PET-OMat-S (machine-learned potential) gives the Mg-Zr-Ir compound Mg₃ZrIr₄ [Im3̄m, No. 229] (remark: without LO-TO splitting) a highest Γ-point phonon frequency of 327 cm⁻¹.